DFT results

Within LAK on r2SCAN geometries, a Ga atom (bonded to 5 O; 2.78 Å from the defect) at interstitial H (charge -1; as a hydroxyl; nearest metals Ga at 2.2 Å, Zn at 2.4 Å, In at 2.7 Å, Ga at 2.8 Å and Zn at 2.9 Å) in low-density amorphous InGaZnO4 (5.53 g/cm³) (remark: such values missed their lab check; a learned potential made the glass; metals trap two of the electrons, and in HSE06 such forms are almost never as stable as charge +1; includes a lasting rearrangement of the glass) is found to have a ⁷¹Ga NMR quadrupolar coupling parameter C_Q of -6.6 MHz.